First-principles data

Ni₂CuAl in I4/mmm was studied in GGA-PBEsol, where its elastic stiffness coefficient c13 equals 170.0 GPa, its elastic stiffness coefficient c33 equals 221.6 GPa, its elastic stiffness coefficient c44 equals 136.0 GPa, its Hill-averaged Poisson ratio equals 0.313, its longitudinal wave speed cL in a polycrystal equals 6.184 km/s and its S-wave velocity of the polycrystalline material equals 3.226 km/s. Within GGA-PBEsol, MgPt₂Cd in I4/mmm is found to have an elastic stiffness coefficient c13 of 132.4 GPa, an elastic stiffness coefficient c33 of 202.0 GPa, an elastic stiffness coefficient c44 of 82.61 GPa, a Hill-averaged Poisson ratio of 0.321, a longitudinal wave speed cL in a polycrystal of 4.186 km/s and a S-wave velocity of the polycrystalline material of 2.150 km/s. strontium orthosilicate in I4/mmm was studied in GGA-PBEsol, where its elastic stiffness coefficient c13 equals 88.65 GPa, its elastic stiffness coefficient c33 equals 252.1 GPa, its elastic stiffness coefficient c44 equals 74.68 GPa, its Hill-averaged Poisson ratio equals 0.248, its longitudinal wave speed cL in a polycrystal equals 6.871 km/s and its S-wave velocity of the polycrystalline material equals 3.979 km/s. Cs2K2ZnSb2 in R-3m was studied in GGA-PBEsol, where its elastic stiffness coefficient c13 equals 4.08 GPa, its elastic stiffness coefficient c33 equals 31.93 GPa, its elastic stiffness coefficient c44 equals 3.92 GPa, its Hill-averaged Poisson ratio equals 0.277, its longitudinal wave speed cL in a polycrystal equals 2.421 km/s and its S-wave velocity of the polycrystalline material equals 1.345 km/s. Within GGA-PBEsol, Y2S2Te in P-3m1 is found to have an elastic stiffness coefficient c13 of 49.09 GPa, an elastic stiffness coefficient c33 of 96.19 GPa, an elastic stiffness coefficient c44 of 39.83 GPa, a Hill-averaged Poisson ratio of 0.333, a longitudinal wave speed cL in a polycrystal of 4.566 km/s and a S-wave velocity of the polycrystalline material of 2.286 km/s. Within GGA-PBEsol, SrLa₂PbO₆ in R3̄ is found to have an elastic stiffness coefficient c13 of 34.64 GPa, an elastic stiffness coefficient c33 of 111.9 GPa, an elastic stiffness coefficient c44 of 32.26 GPa, a Hill-averaged Poisson ratio of 0.283, a longitudinal wave speed cL in a polycrystal of 4.539 km/s and a S-wave velocity of the polycrystalline material of 2.498 km/s. MgAg₂SiS₄ in P4̄2m was studied in GGA-PBEsol, where its elastic stiffness coefficient c13 equals 59.29 GPa, its elastic stiffness coefficient c33 equals 86.19 GPa, its elastic stiffness coefficient c44 equals 25.39 GPa, its Hill-averaged Poisson ratio equals 0.377, its longitudinal wave speed cL in a polycrystal equals 4.872 km/s and its S-wave velocity of the polycrystalline material equals 2.166 km/s. YCuP₂ in I4̄m2 was studied in GGA-PBEsol, where its elastic stiffness coefficient c13 equals 65.91 GPa, its elastic stiffness coefficient c33 equals 171.3 GPa, its elastic stiffness coefficient c44 equals 80.71 GPa, its direction-averaged ωp equals 3.491 eV, its ab-plane unscreened plasma frequency equals 3.641 eV and its bare c-axis plasma frequency ωp,c equals 3.171 eV.